Calculated properties

Task: estimate the SevenNet-0 (machine-learned potential) result for Cu3Al in P63/mmc.
Answer: relative total energy (Pmmm phase taken as zero) -37.83 meV atom⁻¹

Q: What does rigid-ion Morse (force field) give for Mg3ZnO4 in Pm-3m?
A: The relative total energy (Pmmm phase taken as zero) is 1.08 meV atom⁻¹.

Task: estimate the RPBE result for Pb2SSe in P4/mmm (remark: doubtful: it includes the strain energy of another functional's geometry).
Answer: relative total energy (Pmmm phase taken as zero) 2.31 meV atom⁻¹